First-principles data

Calculations on Bi₂NiHfO₆ (P2₁/c) with r2SCAN+U shifted to the HSE06 gap yield a long-wavelength limit of the optical refractive index n_∞ of 2.40, a high-frequency dielectric constant ε_∞ of 5.75, a refractive index n (λ = 589 nm) of 2.49, a long-wavelength birefringence of 0.044, a birefringence at 589 nm of 0.048 and an Abbe number (ν_d) of 20.
With r2SCAN+rVV10, we obtain for SrAuScTe₃ (Pnma) an energy separation between the two highest valence bands of 0.07 eV.